First-principles data

Calculations on the gas-phase reaction P(OEt)3 + NH3 → P(NH2)(OEt)2 + EtOH with PBE0-D3(BJ) (remark: not checked against measurements) yield a reaction enthalpy at 298 K of 35.1 kJ/mol and a reaction entropy at 298 K and 1 bar of 29 J/(mol K).
With optB88-vdW//r2SCAN+rVV10, we obtain for the reaction HfI4 → HfI3* + I* at a full inhibitor layer of aniline (bound by aniline → C6H6N* + ½ H2; 1.9 per nm²) on clean (0001) surface of ruthenium (A = 1.57 nm² per cell) (remark: not checked against measurements; the inhibitors move aside, over an unknown barrier) a reaction energy (from the separated reactants to the adsorbed products) of -3.70 eV.
With PBE0-D3(BJ)//ωB97X-D3(BJ), we obtain for the gas-phase dissociative ionization e⁻ + Sc(SiH3)Cl2 → ScCl2⁺ + SiH3 + 2 e⁻ (remark: not checked against measurements) a thermochemical threshold energy at 0 K of 9.44 eV.
With DFT (PBEsol), we obtain for lanthanum lutetium oxide in Pnma, No. 62 a static dielectric constant (at 0 K) of 31.
Calculations on a tantalum adatom on copper (100) with r2SCAN+rVV10 (remark: functionals disagree on its spin) yield a distance to the nearest Cu atom (at its lowest site) of 2.45 Å, a height above the clean surface's outermost atom (at its lowest site) of 1.65 Å, a Bader charge (at its lowest site) of 0.67 e and a magnitude of its Hirshfeld spin moment (at its lowest site) of 1.28 μB.
With r2SCAN+rVV10, we obtain for B-doped layered hexagonal GaN (8.33% of cation sites, layers held flat) (+2% biaxial strain relative to the wurtzite phase's (0001) plane, one Ga44B4N48 SQS cell) a volume per cation site of 21.97 Å³, a c/a ratio of 1.567 and a mean in-plane stress (positive if tensile) of -3.2 GPa.
Calculations on the (010) facet of titanium disilicide in Fddd, No. 70 (outer planes as cut: Si/Ti/Si/Si at depths of 0.0/0.7/1.4/2.1 Å, axes: 4.8 × 8.3 × 8.5 Å) with rev-vdW-DF2 (remark: not checked against measurements) yield a surface energy of 2.1 J/m2.
Calculations on the gas-phase reaction Hacac → CH3C(O)CHCCH2 + H2O (Hacac: acetylacetone (enol)) with CCSD(T)//PBE0-D3(BJ) (remark: not checked against measurements) yield a reaction enthalpy at 298 K of 160.8 kJ/mol.
With vdW-DF2, we obtain for AlCl3 adsorbed on the clean Pt(111) surface (coverage 0.94 × 10¹⁴ cm⁻², molecular state) (remark: the same calculation in r2SCAN+rVV10 missed its lab check; counts from the monomer, though the vapour can be largely dimers) an adsorption energy (negative if bound) of -1.18 eV.
With PBEsol ΔSCF on r2SCAN+rVV10 geometries, we obtain for an F atom (in FN; bonded to N) of reacted NF3 (split into FN (on Si) and 2 × F (on Si)) on 2×1-reconstructed Si(100) slab with both atoms of every dimer singly H-terminated (surface concentration Γ = 0.85 nm⁻²) (remark: not checked against measurements; other products may be lower; less sure, as electrons probably drifted into a level that the hole pulls down) a core-level F 1s binding-energy shift (relative to F bonded to N in gaseous NF3) of -5.08 eV.
With r2SCAN+rVV10, we obtain for HNEtMe adsorbed on bare Ge(100), with buckled dimers (p(2×2)) (coverage 0.78 × 10¹⁴ cm⁻², molecular state) a deformation energy of the surface of 0.14 eV, a deformation energy of the adsorbate of 0.11 eV, an interaction energy of the deformed adsorbate and surface of -1.91 eV and a nonlocal dispersion term of the adsorption energy of -0.32 eV.
With r2SCAN meta-GGA, we obtain for a Zn atom (neighbours O at 1.91, 1.96, 2.04 and 2.06 Å; nearest metal In at 3.02 Å; 2.45 Å from the defect) at interstitial H (charge +1; as a hydroxyl; nearest metals Zn at 2.4 Å, Zn at 2.5 Å, In at 2.6 Å, In at 2.7 Å and In at 2.9 Å) in non-crystalline In-Zn oxide of metal composition In:Zn = 2:1 (remark: not checked against measurements; a learned potential made the glass; without the cell's charged background, about 0.2 eV higher per unit of positive charge; with the core hole its sign may differ) an initial-state Zn 1s binding-energy shift (relative to its element's mean in the defect-free film) of 0.42 eV and an initial-state Zn 1s binding-energy shift (relative to the same atom without the defect) of 0.45 eV.
With r2SCAN meta-GGA, we obtain for a Ga atom (bonded to 4 O; 3.79 Å from the defect) at interstitial H (charge -1; as H on metal; nearest metals Ga at 1.7 Å, Ga at 2.0 Å, Ga at 2.5 Å, Zn at 2.9 Å and Ga at 3.1 Å) in non-crystalline Ga-Zn oxide of metal composition Ga:Zn = 5:1 (remark: such values missed their lab check; a learned potential made the glass; usually not the lowest form at this charge) a quadrupole coupling C_Q of ⁷¹Ga of 14.0 MHz and a field-gradient asymmetry η of 0.46.
With optB88-vdW//r2SCAN+rVV10, we obtain for the reaction BuSH → SBu* + H* (by S-H scission, on the surface's metal atoms; BuSH = butanethiol) on pristine TiN(100) (A = 1.16 nm² per cell) (remark: not checked against measurements) a reaction energy (from the separated reactants to the adsorbed products) of -1.27 eV.
With harmonic transition-state theory on optB88-vdW//rev-vdW-DF2, we obtain for the reaction (MeCp)* → cyclo[C(CH2)CHCHCHCH]* + H* on Al/Sc-terminated Al3Sc(111) (remark: the same calculation in rev-vdW-DF2 missed its lab check on barriers) a log10 of the forward rate constant in s⁻¹ (200 °C) of 0.2, a log10 of the forward rate constant in s⁻¹ (300 °C) of 2.4, a log10 of the forward rate constant in s⁻¹ (400 °C) of 3.9 and a log10 of the backward rate constant in s⁻¹ (300 °C, per site at unit coverages) of 2.6.
Calculations on gaseous As(OMe) (name: methoxoarsenic) with ωB97X-D3(BJ) yield a zero-point energy of 1.132 eV, a lowest harmonic wavenumber of 114 cm-1 and a highest harmonic wavenumber of 3142 cm-1.
Calculations on the intermediate in the aqueous oxidation of the Si-H bond of Si(OH)3-H by H2O2 (3 further explicit waters, etchant at 1 mol/L, multistep oxidation; at this point: adduct) with B3LYP-D4/C-PCM yield a Si-H distance (bond to the leaving group) of 1.481 Å.
With a collision-limit estimate on CCSD(T)//PBE0-D3(BJ) with Lindemann falloff, we obtain for the gas-phase reaction WI3 → WI2 + I (remark: not checked against measurements) a log10 of an upper bound on the rate constant in s⁻¹ (300 °C, in 100 Pa of N2) of -13.3.
With ωB97M(2) with measured sublimation enthalpies and rev-vdW-DF2's formation energy of the solid, we obtain for the reaction Ta((CH3)3CN)(N(CH3)2)3(g) + 6 Al(C2H5)3(g) → Al3Ta(s) + 3 Al(N(CH3)2)(C2H5)2(g) + (CH3)3CNH2(g) + 12 C2H4(g) + 5 H2(g) (remark: the same calculation in ωB97M-V missed its lab check) a reaction enthalpy at 298 K of 8.45 eV.
Calculations on O-deficient, Co-doped monoclinic Hf0.5Zr0.5O2 (P21/c), 6.25% of cation sites holding Co and 3.12% of O sites empty for charge neutrality (σ = 0, single SQS configuration, Hf15Zr15Co2O62) with r2SCAN+rVV10 (remark: not checked against measurements) yield a mean optical permittivity of 4.70.
With r2SCAN+rVV10, we obtain for a gain peak (mostly the O-H stretch of weakly hydrogen-bonded OH bonded to Si; the higher in wavenumber of 2 such) in the infrared difference spectrum (after less before, reacting groups only, field normal to the surface, 20 cm-1 line width) of the step Hf-O-H* + ZrCl4 → Hf-O-ZrCl3* + HCl (earlier: HfCl4 binds at O-H and loses Cl as HCl, then H2O replaces the grafted group's Cl with OH, releasing HCl (three times)) on (101) surface of α-cristobalite SiO2 with 4.9 Q³ silanols/nm² (in-plane cell area of 1.6 nm²) (remark: not checked against measurements; the product may have lower forms) an infrared intensity gained (per cell, as that of one line of the same height) of 140 km/mol.
Calculations on Fe_Mg in magnesium oxide in Fm-3m, No. 225 (global-minimum configuration found for each charge state) with HSE06 hybrid DFT (remark: the supercell may bias an open shell's anisotropy; not checked against measurements) yield a transition level above the valence band top at a hydrostatic volume change of -1.5% (+1/0) of 3.012 eV, a transition level above the valence band top at a hydrostatic volume change of +1.5% (+1/0) of 2.968 eV, a transition level above the valence band top at -2% biaxial strain in the (001) plane in the most favourable orientation (+1/0) of 2.961 eV, a transition level above the valence band top at +2% biaxial strain in the (001) plane in the most favourable orientation (+1/0) of 2.878 eV, a transition level above the valence band top at -1% strain under uniaxial stress along [110] in the most favourable orientation (+1/0) of 2.960 eV and a transition level above the valence band top at +1% strain under uniaxial stress along [110] in the most favourable orientation (+1/0) of 2.923 eV.
Calculations on interstitial B at the Si-terminated CoSi2(111) ∥ Ta-terminated WC-prototype TaN(0001) coincidence interface (lowest-energy interstitial position, area per solute 0.86 nm², commensurate at 7:12 surface cells, twist angle of 10.9°, in-plane strains of -2.2% and -2.2% in TaN) with r2SCAN meta-GGA (remark: not checked against measurements; an idealized interface, with no sites tried inside the TaN) yield a segregation energy from an interstitial site in bulk CoSi2 (negative if bound) of -2.63 eV.
With CCSD(T)//ωB97X-D3(BJ), we obtain for electron-impact production of F⁺ from gaseous LiF with neutral Li and 2 free electrons in the final state (remark: not checked against measurements) a thermochemical threshold energy at 0 K of 23.23 eV.